First-principles data

LDA gives a neutral Mn monovacancy (V_Mn) in SnMn2F6 in P-31m, No. 162 (supercell of 27 atoms) (remark: doubtful) a computed largest energy gap near the Fermi level of 0.696 eV.
LDA predicts that a neutral Al monovacancy (V_Al) (next to 3 As and 1 P) in AlInPAs in P1, No. 1 (supercell of 32 atoms) has a computed largest energy gap near the Fermi level of 0.731 eV and a computed highest occupied to lowest unoccupied eigenvalue gap of 0.000 eV.
HSE06 predicts that Nb incorporated on the Zn sublattice (Nb_Zn) in ZnSiO3 in Ibam, No. 72 (12.5% Nb doping) has a computed largest energy gap near the Fermi level of 3.923 eV, a computed highest occupied to lowest unoccupied eigenvalue gap of 0.645 eV and a maximum local spin moment of 2.040 Bohr magnetons.
r2SCANh predicts that the neutral Be self-interstitial (Be_i) in Zn5BeS3Se3 in Cm, No. 8 (supercell of 36 atoms) has a computed largest energy gap near the Fermi level of 2.062 eV and a computed highest occupied to lowest unoccupied eigenvalue gap of 2.062 eV.